Within HSE, interstitial B in MgO (Fm-3m) (in the lowest form on its migration path) (remark: not checked against measurements) is found to have a relaxation volume in charge state +3 with the Fermi level at the valence band maximum of 16.8 Å^3 and a relaxation volume for q = +3, EF at the CBM of 47.7 Å^3. Within r²SCAN+rVV10, a free-standing (-101) film of 12 cation layers cut from monoclinic (P21/c) HfO2 (bare) (remark: not checked against measurements) is found to have an average net cation charge from Bader analysis in cation layer 1 from the surface, mean of both surfaces of 2.58 e, an average net cation charge from Bader analysis in cation layer 2 from the surface, mean of both surfaces of 2.65 e, an average net cation charge from Bader analysis in cation layer 3 from the surface, mean of both surfaces of 2.65 e, an average net cation charge from Bader analysis in cation layer 4 from the surface, mean of both surfaces of 2.65 e, an average net cation charge from Bader analysis in cation layer 5 from the surface, mean of both surfaces of 2.65 e and an average net cation charge from Bader analysis in cation layer 6 from the surface, mean of both surfaces of 2.65 e. ZnO (wurtzite), Li content 8.33% and Ga content 8.33% of cation sites (unstressed single-domain crystal, disorder represented by a single Zn40Li4Ga4O48 quasirandom cell) was studied in GGA-PBEsol (remark: not checked against measurements), where its elastic stiffness constant C11 equals 189 GPa, its elastic stiffness constant C12 equals 110 GPa, its elastic stiffness constant C13 equals 94 GPa, its elastic stiffness constant C33 equals 188 GPa and its elastic stiffness constant C44 equals 36 GPa. Within rev-vdW-DF2, H2 adsorbed on the Mo(110) surface precovered with 7.1 × 10^14 CO/cm² (1.12 nm² of surface per periodic cell) is found to have a sum of net atomic Bader charges over the adsorbate of -0.09 e, a work function shift upon adsorption of -0.25 eV and a wavenumber of the stiffest harmonic adsorbate mode of 2821 cm-1. electron-impact ion-pair formation from gas-phase RuO2I2 giving I⁺ and RuO2I⁻ was studied in r²SCAN-D4//ωB97X-D3(BJ) (remark: not checked against measurements; includes a large, rough spin-orbit shift), where its thermochemical threshold Eth(0 K) equals 9.02 eV. An In atom (bonded to 5 O; to 6 O without the defect; 2.70 Å from the defect) at an O vacancy (charge +2; the missing O was bonded to 3 In and 1 Zn; nearest metals Zn at 2.5 Å, In at 2.6 Å, In at 2.7 Å, In at 2.7 Å and In at 3.0 Å) in In-Zn-O in the amorphous phase (In:Zn at. ratio 5:1) was studied in r²SCAN (remark: not checked against measurements; a learned potential made the glass; without the cell's charged background, about 0.2 eV higher per unit of positive charge; with the core hole its sign may differ), where its initial-state ΔBE(In 1s) vs. the In mean in the defect-free film equals 0.37 eV and its initial-state indium 1s core-electron binding energy minus that of the same atom without the defect equals 0.36 eV. Tris(acetylacetonato)ruthenium adsorbed on amorphous Ta2O5 surface with an OH density of 4.7 nm⁻² (cell footprint 1.27 nm²) was studied in HSE06-D3(BJ)//r²SCAN+rVV10 (remark: not checked against measurements; crowded by its periodic images; one patch of a glass that a learned potential made; the slab has a lower form), where its E_ads of the molecule (negative = bound) equals -2.10 eV. Within ωB97M-V//ωB97X-D3(BJ), the gas-phase dissociation CF3CH=CHCF3⁺ → CF3CHCHCF2⁺ + F (parent molecule: (E)-1,1,1,4,4,4-hexafluoro-2-butene) (remark: not checked against measurements) is found to have a 0 K dissociation energy of 1.58 eV. The point defect F_i in zinc-blende BP was studied in DD-RSH-CAM, where its d_min(F–B), q = +1 equals 1.45 angstrom, its d_min(F–B), q = 0 equals 1.40 angstrom and its d_min(F–P), q = -1 equals 2.00 angstrom. Ba3CrN3 (P63/m) (r2SCAN lattice parameters and atomic positions) was studied in r²SCAN (remark: the structure isn't fully relaxed), where its ballistic-limit conductance per cross-sectional area, current crossing the (0001) plane equals 0.129 ×10¹⁵ S/m², its ballistic-limit conductance per cross-sectional area, current crossing the (10-10) plane equals 0.0152 ×10¹⁵ S/m², its ballistic-limit conductance per cross-sectional area, current crossing the (11-20) plane equals 0.0150 ×10¹⁵ S/m² and its ballistic-limit conductance per cross-sectional area, current crossing the (10-11) plane equals 0.103 ×10¹⁵ S/m². Within HISS, a-HfO2/a-InGaZnO4 interface with a nearby oxygen vacancy (0.0 Å into the amorphous HfO2 from interface 1, at a site bonded to 2 Hf + 1 In + 1 Zn, Fermi level at the VBM of amorphous InGaZnO4, against O2 molecules) (remark: one site in one model; includes a wider rearrangement of the stack; not converged with the cell's size; a lower structure may be missing; not checked against measurements) is found to have a ΔHf (q = +2) of -4.73 eV. outward diffusion of H at the Si-terminated tetragonal MoSi2(112) surface (1.2 H atoms/nm², from its most stable site up to 2.15 Å deep to that on the surface, no tunneling) was studied in rev-vdW-DF2 + harmonic transition-state theory (remark: not checked against measurements), where its rate constant at 200 °C expressed as log₁₀(k/s⁻¹) equals 8.3, its rate constant at 300 °C expressed as log₁₀(k/s⁻¹) equals 9.2 and its rate constant at 400 °C expressed as log₁₀(k/s⁻¹) equals 9.8. the polar Pca2₁ phase of Hf0.5Zr0.5O2 with 6.25 cat.% Sr and compensating vacancies on 3.12% of O sites ((001) thin film under -2% biaxial strain, one quasirandom Hf15Zr15Sr2O62 supercell) was studied in r²SCAN+rVV10 (remark: not checked against measurements), where its tr(ε^S)/3 (static, relative) equals 21.9, its ε⊥ (static, normal to the film plane, fixed strain) equals 25.1, its ε∞ (mean) equals 4.79, its static relative permittivity εr along the long axis a at constant strain equals 19.3, its low-frequency dielectric constant along [010], clamped cell equals 21.3 and its εc at fixed strain (static, polar axis) equals 25.1. Interstitial C in alpha-Al2O3 (R-3c) (net spin 1 μB at charge -1 and 0 μB at charge -2) was studied in HISS (remark: such values missed their lab check), where its relaxation energy in charge state -1, from the equilibrium geometry of charge state -2 equals 1.80 eV, its Huang–Rhys factor in charge state -1, starting from the geometry of charge state -2 equals 42, its effective phonon frequency ħΩ for charge state -1 in the -1/-2 configuration coordinate diagram equals 36 meV, its relaxation energy in charge state -2, from the equilibrium geometry of charge state -1 equals 2.24 eV, its Huang–Rhys factor in charge state -2, starting from the geometry of charge state -1 equals 36 and its effective phonon frequency ħΩ for charge state -2 in the -1/-2 configuration coordinate diagram equals 58 meV. Mg at the (10-12)[1-210] symmetric tilt grain boundary of hcp Ru (one segregated atom for every 0.69 nm² of boundary) was studied in RPBE (remark: the same calculation in r2SCAN missed its lab check), where its min E_seg vs. substitutional solute in bulk Ru (E_seg < 0: segregation favored) equals -0.58 eV. Within scalar-relativistic r²SCAN, an isolated Li⁰–Re⁰ atom pair (lowest-energy state found, ratio of the interatomic potential to the unscreened nuclear repulsion) (remark: not checked against measurements; lacks spin-orbit coupling, which matters here) is found to have a screening function at an interatomic distance of 1.3 Å of 0.00328, a screening function at an interatomic distance of 1.4 Å of 0.00251, a screening function at an interatomic distance of 1.5 Å of 0.00198, a screening function at an interatomic distance of 1.6 Å of 0.00142, a screening function at an interatomic distance of 1.8 Å of 0.000521 and a screening function at an interatomic distance of 2 Å of -7.3e-05. Within HSE06 on r²SCAN geometries, an O atom (bonded to 2 In and 1 Ga at 1.81 to 2.14 Å) in In-Ga-O in the amorphous phase (In:Ga at. ratio 1:5) (melt-quench model no. 2, without defects) (remark: such values missed their lab check; a learned potential made the glass) is found to have an electric quadrupole coupling constant C_Q of the O-17 nucleus of 5.33 MHz. Within r²SCAN+rVV10, bis(diethylamino)silane adsorbed on bare (111) face of copper (cell footprint 1.48 nm²) is found to have a change in the surface-normal dipole moment per cell on adsorption, positive if its positive end is on the vacuum side of 0.94 e Å, an adsorption-induced change in work function, ΔW of -1.15 eV, a zero-point energy correction to the adsorption energy of -0.03 eV and a harmonic-limit adsorption entropy at 250 °C, 1 bar of -230 J/(mol K). Al substituting for one Rh atom at a depth of 2.2 Å in Rh(111) was studied in BEEF-vdW on rescaled rev-vdW-DF2 geometries (remark: the same calculation in rev-vdW-DF2 missed its lab check on pure metals), where its substitution energy of Al for Rh relative to bulk Al and bulk Rh equals -2.12 eV and its E_segr from a like site at 4.3 Å depth to this site (negative if exothermic) equals -0.40 eV. rutile TiO2 with 2 Ti replaced by Ga and 1 oxygen vacancy in a supercell of 8 formula units (lowest-energy configuration found, (110) film epitaxially strained to IrO2, space group P1, ideal rutile axes with a ≤ b, single domain at 0 K and constant strain) was studied in GGA-PBEsol (remark: the same calculation in r2SCAN+rVV10 missed its lab check; for one orientation of the dopants; the cell is polar, so this may be a frozen ferroelectric's response; undoped rutile TiO2 comes out much too soft), where its out-of-plane dielectric constant between fields of ±1 MV/cm equals 88.3, its change in out-of-plane polarization from 0 to 1 MV/cm, for the stiffer sign of the field equals 6.10 μC cm⁻² and its volumetric energy storage density (ESD) at 1 MV/cm across the film thickness in the stiffer bias polarity equals 2.90 J/cm³. Within PBEsol on HSE06 geometries, F on As's site in zinc-blende GaAs (F-43m) (charge +1, spin 1/2, about Cs symmetry) (remark: this charge is never the stable one) is found to have a sum of As atomic spin populations of 0.31 electrons, a sum of F atomic spin populations of 0.07 electrons and a sum of Ga atomic spin populations of 0.61 electrons. Within ωB97M-V/C-PCM//B3LYP-D4, the aqueous reaction H4F2O3Si3 (SMILES F[Si]1(F)O[SiH2]O[SiH2]O1) + H3PO4 → SiF2(OP(O)(OH)2)(OSiH2OSiH2OH) (undissociated molecules at 1 mol/L in pure water, no explicit solvent) (remark: checked against only a few measurements) is found to have a G(products) − G(reactants) at 25 °C of 16.4 kJ mol⁻¹. A Hf atom (bonded to 5 O at 1.97 to 2.46 Å and 1 N at 2.05 Å; bonded to the added N; 0.9 Å into the amorphous HfO2 from the interface) at an O vacancy with added NH (charge +4; 1.3 Å into the amorphous In2O3 from the interface) in a stack of a-HfO2/a-In2O3 stack was studied in HSE (remark: one small model of the interface; includes a wider rearrangement of the stack; atoms move off their sites; the passivant doesn't stay bonded at the defect), where its ground-state intrinsic atomic orbital charge q_IAO of Hf equals 1.52 e. Within r²SCAN, a Ga atom (bonded to 4 O; 3.37 Å from the defect) at an O vacancy holding one H (charge +1; as H on metal; the missing O was bonded to 1 In, 2 Ga and 1 Zn; nearest metals Zn at 2.0 Å, Ga at 2.2 Å, In at 2.3 Å, Zn at 3.3 Å and Ga at 3.4 Å) in InGaZnO4 with an amorphous structure (remark: such values missed their lab check; a learned potential made the glass; includes a lasting rearrangement of the glass) is found to have a ⁷¹Ga quadrupole coupling constant (C_Q) of 21.9 MHz and an electric-field-gradient (EFG) asymmetry η of 0.27. Within r²SCAN, cleavage on the (111) plane of CdTe (F-43m) (with a stepped cut in a cell of 9.27 × 9.27 Å at 60°) (remark: not checked against measurements; may depend on the slab's thickness) is found to have a Griffith work of fracture after relaxation (both fracture surfaces together, lowest-energy structure identified by r2SCAN) of 0.758 J/m². Within r²SCAN+rVV10, the etch step CCl4(g) → CCl (on 4 Ti) + 3 Cl (each on 3 Ti) (CCl4 breaking its C-Cl bond) on Ti(0001) at zero adsorbate coverage (simulation cell with a 1.19 nm² cross-section parallel to the surface) (remark: r2SCAN+rVV10's magnetism here may be an artefact) is found to have a zero-point vibrational energy correction to the reaction energy, separated reactants to product of -0.02 eV. Within PBE0-D3(BJ)/SMD//B3LYP-D4, the silicon nitride wet-etch step in which two HF molecules cleave the Si-N bond of the model cluster Si(NH2)3-NHSiH3 in water (3 more waters included explicitly, 1 mol dm⁻³ etchant with its components already associated, proceeds associatively) (remark: this method missed its lab check; probably overstates the barrier, as another protonated group would leave first; ωB97M-V's Si-N barriers are far below those from measured etch rates) is found to have a largest free energy barrier at 25 °C measured from the reactants or any preceding minimum of 46.2 kJ mol⁻¹ and a log10(k_Eyring/s⁻¹) per bond at 25 °C with 1 mol/L pre-associated etchant of 4.7. Within r²SCAN, S substituting for Ti at the metastable form of the coincidence interface of C54 TiSi2(001) with N-terminated wurtzite AlN(000-1) (substituting for Ti 1.0 Å from the interface plane, one solute atom per 0.79 nm², matched at 4:9 surface cells, rotated by 0.1°, AlN strained by 2.5% and 1.9%, with a the shortest axis and c the longest) (remark: not checked against measurements; an idealized interface, with no sites tried inside the AlN; the clean interface may be only metastable; the solute relaxes over 1 Å off that site) is found to have a solute binding energy relative to a substitutional site in bulk TiSi2, negative if bound of -3.45 eV. The reaction O-H* + Hf(MeCp)2Me2 → O-Hf(MeCp)Me2* + MeCpH (Hf(MeCp)2Me2 = dimethylbis(methylcyclopentadienyl)hafnium) on amorphous TiO2 surface with an OH density of 4.1 nm⁻² (cell footprint 1.46 nm²) was studied in HSE06-D3(BJ)//r²SCAN+rVV10 (remark: r2SCAN+rVV10 missed its lab check on barriers; one patch of a glass that a learned potential made), where its activation barrier from the adsorbed state equals 1.17 eV and its transition-state energy relative to the separated reactants equals -0.35 eV. Within RPBE//rev-vdW-DF2, SiHCH3 adsorbed on Si-terminated NbSi2(10-12) (remark: the same calculation in rev-vdW-DF2 missed its lab check) is found to have a formation energy relative to CH4(g), SiH4(g) and H2(g) of -0.09 eV. adsorbed Si(CH3)3(N(C(CH3)(NCH3))(CH3)) on the Co(0001) surface was studied in detailed balance with unit sticking on r²SCAN+rVV10//rev-vdW-DF2 (remark: the same calculation in rev-vdW-DF2 missed its lab check on binding energies), where its log10 of the desorption rate constant in s⁻¹ at 200 °C equals 3.8, its log10 of the desorption rate constant in s⁻¹ at 300 °C equals 6.8 and its log10 of the desorption rate constant in s⁻¹ at 400 °C equals 8.9. Nb2GaC MAX phase (P63/mmc) (r2SCAN structure) was studied in r²SCAN + spin-orbit coupling + Boltzmann transport with a constant mean free path (remark: not checked against measurements), where its orbital MR (B ⊥ I, Bλ = 100 T nm, three-axis average) equals 1.3 %, its orbital MR (B ⊥ I, Bλ = 1000 T nm, three-axis average) equals 40 %, its orbital magnetoresistance with field parallel to current (average of three axes, B times mean free path = 100 T nm) equals 0.42 % and its orbital magnetoresistance with field parallel to current (average of three axes, B times mean free path = 1000 T nm) equals 10 %.